When 6H-ZnS in P63mc is calculated with r2SCAN shifted to the HSE06 gap, the zero-frequency electronic refractive index is 2.28, the clamped-ion dielectric permittivity ε(∞) is 5.21, the real part of the complex refractive index at 589 nm is 2.37, the long-wavelength birefringence is 0.006, the optical birefringence at 589 nm is 0.007 and the Abbe number is 20. Experiment gives ZnS (phase not stated) a refractive index of 2.37 (single value). Experiment gives ZnS (wurtzite, P63mc) a size of the birefringence of 0.02. Experiment gives ZnS (zincblende, F-43m) an electronic permittivity of 5. When LaNdAl2O6 in Imm2 is calculated with r2SCAN shifted to the HSE06 gap, the zero-frequency electronic refractive index is 2.01, the clamped-ion dielectric permittivity ε(∞) is 4.02, the real part of the complex refractive index at 589 nm is 2.04, the long-wavelength birefringence is 0.027, the optical birefringence at 589 nm is 0.029 and the Abbe number is 48.